Task: estimate the HSE06+D3 result for BiCuF8 (P-1) (no spin).
Answer: theoretical band gap 3.1 eV

Task: estimate the DFT-PBEsol result for CaNi4Al (Cmmm).
Answer: shear modulus 67 GPa and Young's modulus 173 GPa

Q: What does DFT-r2SCAN give for Na2NiGa6Al20O41 (C2/m)?
A: The bulk modulus is 182 GPa.

Q: What does r2SCAN+rVV10 give for SrMn4S5 (R-3m)?
A: The net moment is 0.0 μB per atom.

Task: estimate the DFT-r2SCAN result for BaReAsO7 (P21).
Answer: net moment 0.0 μB per atom

Task: estimate the DFT-r2SCAN result for a (110) slab of LaCoSi2 (Cmcm).
Answer: adsorption energy of whole NH3 in r2SCAN -0.82 eV

Task: estimate the HSE06+D3 result for CuInF6 (R-3).
Answer: largest atomic moment 1.33 μB, magnetisation 0.00 T and lead of parallel spins over the best other order -3 meV per magnetic atom

Task: estimate the DFT-r2SCAN result for a (10-14) slab of Y2RuIr3 (R-3m).
Answer: work function 3.9 eV

Task: estimate the DFT-r2SCAN result for NiZr8As4Te8 (R3m).
Answer: volume 26 Å³ per atom

Q: What does DFT-r2SCAN give for ZrGa2Al (P4/mmm)?
A: The energy of formation is -0.5 eV per atom.

Q: What does r2SCANh give for Ta7V7MoPoO40 (Cm)?
A: The energy of formation is -2.7 eV per atom.

Q: What does PBE0 give for Ca24Mg7PdO32 (C2/m)?
A: The net moment is 0.0 μB per atom.